Simulation summary

According to DFT (r2SCAN), an O atom (bonded to 1 In, 2 Ga and 1 Zn; 2.52 Å from the defect) at interstitial H (charge -1; as H on metal; nearest metals Ga at 1.8 Å, In at 2.0 Å, Zn at 2.3 Å, Ga at 2.9 Å and In at 3.2 Å) in amorphous InGaZnO₄ (a-InGaZnO₄) (remark: not checked against measurements; a learned potential made the glass; usually not the lowest form at this charge; includes a lasting rearrangement of the glass; without the cell's charged background, about 0.2 eV higher per unit of positive charge; with the core hole its sign may differ) has an O 1s binding energy shift in the initial-state approximation, relative to the O mean in the pristine film of -0.22 eV and an initial-state O 1s core-level shift (CLS) from the same atom's binding energy in the pristine structure of -0.18 eV.
At the DFT (r2SCAN) level, an O atom (bonded to 2 In and 1 Ga; 3.11 Å from the defect) at interstitial H (charge +1; as a hydroxyl; nearest metals In at 2.7 Å, In at 2.7 Å, In at 2.8 Å, In at 3.2 Å and Ga at 3.4 Å) in amorphous multicomponent oxide with In, Ga and Zn cations in a mole ratio of 2:1:1 (remark: not checked against measurements; a learned potential made the glass; without the cell's charged background, about 0.2 eV higher per unit of positive charge; with the core hole its sign may differ) shows an O 1s binding energy shift in the initial-state approximation, relative to the O mean in the pristine film of 0.11 eV and an initial-state O 1s core-level shift (CLS) from the same atom's binding energy in the pristine structure of 0.10 eV.